DFT results

According to r²SCAN+D3(BJ)-ATM, LuCuO2 (R-3m, #166) (-1% biaxial strain in the (10-10) plane) has a volume of 14.2 Å³ per atom.
According to DFT (LDA), ScPtAl (P-62m, #189) (on the lattice of ScPtGa) has a density of states within about 0.2 eV of the Fermi level of 0.681 states/eV per atom.